Calculated properties

## Fe4NbV (space group F-43m)
r²SCAN results
remark: doubtful: two programs disagree under PBEsol
net spin moment: 1.63 μB per atom

## CeK3P2S8 (space group P21/c)
HSE results
net spin moment: 0.07 μB per atom